DFT results

We ran r2SCAN and r2SCAN+rVV10 on Sn2Cd2AsP3 (C2, #5) and found that its electronic permittivity is 11.4, its ionic permittivity is 2.70, its refractive index is 3.37, its birefringence is 0.063, its reflectance below the gap is 0.294 and its electronic polarisability is 38.3 Å³ per formula unit.
When NbLuCa2O6 (P21/c, #14) is calculated with HSE06, the electronic permittivity is 4.07, the refractive index is 2.02, the birefringence is 0.022, the reflectance below the gap is 0.114 and the electronic polarisability is 15.4 Å³ per formula unit.
When CoPO3F·3H2O (P-1) is calculated with HSE06, the electronic permittivity is 2.39, the refractive index is 1.55, the birefringence is 0.046, the reflectance below the gap is 0.046 and the electronic polarisability is 9.93 Å³ per formula unit.
When Sc2BaF8 (C2, #5) is calculated with r2SCAN, the electronic permittivity is 2.33, the ionic permittivity is 7.71, the refractive index is 1.53, the birefringence is 0.026, the reflectance below the gap is 0.043 and the electronic polarisability is 12.0 Å³ per formula unit.
We ran HSE06 on Nb3V(PO4)6 (P1) and found that its electronic permittivity is 3.16, its refractive index is 1.78, its birefringence is 0.039, its reflectance below the gap is 0.078 and its electronic polarisability is 48.0 Å³ per formula unit.
When Ca2Bi2Se5 (P-3m1) is calculated with r2SCAN and r2SCAN+rVV10, the electronic permittivity is 9.14, the ionic permittivity is 19.1, the refractive index is 3.02, the birefringence is 0.505, the reflectance below the gap is 0.253 and the electronic polarisability is 43.6 Å³ per formula unit.
We ran r2SCAN on Bi6ZrO16P2 (C2, #5) and found that its electronic permittivity is 4.68, its ionic permittivity is 32.6, its refractive index is 2.16, its birefringence is 0.123, its reflectance below the gap is 0.135 and its electronic polarisability is 47.0 Å³ per formula unit.
When SnMgAg2Se4 (I-42m, #121) is calculated with r2SCAN and r2SCAN+rVV10, the electronic permittivity is 7.60, the ionic permittivity is 2.33, the refractive index is 2.76, the birefringence is 0.097, the reflectance below the gap is 0.219 and the electronic polarisability is 35.4 Å³ per formula unit.